DFT results

Task: estimate the LAK result for hexagonal Se4TaW (P-6m2) (remark: doubtful: it includes the strain energy of another functional's geometry).
Answer: formation energy -0.64 eV/atom

Q: What does PBE+U give for monoclinic Na4O7V2 (C2/m)?
A: The formation energy is -2.30 eV/atom.
In the lab, Na4O7V2 (phase not stated) shows a formation enthalpy of -2926.3 kJ/mol (298 K).

Q: What does r²SCAN give for CoAg (Pm-3m)?
A: The formation energy is 0.59 eV/atom.

Q: What does GGA-PBEsol give for cubic ordered KTa0.5Nb0.5O3 (Fm-3m)?
A: The formation energy is -2.68 eV/atom.

Q: What does GGA-PBE give for rhombohedral C3Ge2Si5 (R3m)?
A: The formation energy is 0.14 eV/atom.

Task: estimate the LAK result for monoclinic Ge2Si4W3 (Cm) (remark: doubtful: it includes the strain energy of another functional's geometry).
Answer: formation energy -0.04 eV/atom

Q: What does GGA-PBE give for MnRuPtCo (P4mm) (remark: not the ground state)?
A: The formation energy is 0.00 eV/atom.

Q: What does PET-OMat-S (machine-learned potential) give for hexagonal Cl2P2VW (P-6m2) (remark: doubtful: it includes the strain energy of another functional's geometry)?
A: The formation energy is -0.05 eV/atom.